Compound & Space group & Functional & ΔE$_f$ [eV/atom] \\
\hline
Al$_2$VO$_4$ & Pmma & r²SCAN+U & -3.04 \\